Within RPBE//rev-vdW-DF2, OOH adsorbed on Mo(110) precovered with 2.9 (CH3)3CN per nm² (1.75 nm² cell) (remark: the same calculation in rev-vdW-DF2 missed its lab check on clean surfaces; an adsorbed state may be short-lived; only a state on top of the layer, and a chemisorbed one may have been missed) is found to have a formation energy (against H2O(g) and H2(g)) of 4.74 eV.

Within r²SCAN+rVV10//rev-vdW-DF2, CH2OH adsorbed on Rh(211) precovered with 1.7 acac per nm² (1.78 nm² cell, acac: acetylacetonate) (remark: the same calculation in rev-vdW-DF2 missed its lab check on clean surfaces; the slab's lower magnetic state isn't used) is found to have a formation energy (against CH4(g), H2O(g) and H2(g)) of 0.55 eV.